DFT results

lithium zinc fluoride (LiZnF$_3$) [Pm$\bar{3}$m] was studied in DFT-PBE (remark: doubtful), where its average high-frequency dielectric constant equals 3.903 and its polarization-averaged long-wavelength refractive index equals 1.976.

Within PBE+D3(BJ), W$_2$Mo$_2$S$_3$Se$_5$ [P3m1] (remark: doubtful) is found to have an average high-frequency dielectric constant of 13.22.

alpha-cesium chloride was studied in DFT-PBE, where its average high-frequency dielectric constant equals 2.740, its polarization-averaged long-wavelength refractive index equals 1.655 and its birefringence (n$_e$ − n$_o$) equals 0.000. When it is measured, the electronic permittivity is 2.67 and the refractive index is 1.62 (cubic, single crystal, at 2000 nm, 298 K).

Within DFT-PBEsol, magnesium cadmium zinc oxide (Mg$_2$CdZn$_3$O$_6$) [Cm] (uniaxial strain ∥ [001]: -1.5%) (remark: doubtful) is found to have an average high-frequency dielectric constant of 4.484 and a polarization-averaged long-wavelength refractive index of 2.118.